- Ti-doped m-HfO$_{2}$ (P21/c), 18.8 cat% Ti, σ = 0, single SQS configuration, Hf$_{26}$Ti$_{6}$O$_{64}$: r2SCAN meta-GGA (remark: not checked against measurements) tr(ε$_{∞}$)/3 4.90
- P42/nmc-phase Hf$_{0.5}$Zr$_{0.5}$O$_{2}$ with 6.25% La and 6.25% Ga cation substitution, compensated by vacancies on 3.12% of the O sites, σ = 0, single SQS configuration, Hf$_{14}$Zr$_{14}$La$_{2}$Ga$_{2}$O$_{62}$: DFT (PBEsol) (remark: not checked against measurements; the tetragonal cell is distorted, and is tetragonal only on average; the cell is held, and may deform if free) tr(ε$_{∞}$)/3 5.24